{"formula": "dissociation of adsorbed MoO2Br2 into adsorbed MoOBr2 and O on CO-precovered Mo(110) (10.7 CO per nm²)", "case": "simulation cell of 1.12 nm² in the surface plane", "xc": "r2SCAN+rVV10//rev-vdW-DF2", "remark": "the same calculation in rev-vdW-DF2 missed its lab check on clean surfaces' barriers; the saddle has no imaginary mode on a rigid slab; any barrier to entering the layer is left out; further bonds break past the saddle", "transition-state energy referenced to the vapor-phase reactant [eV]": -1.55}